When PtRu (R-3m) is calculated with PBEsol, the volume is 14.2 Å³/atom.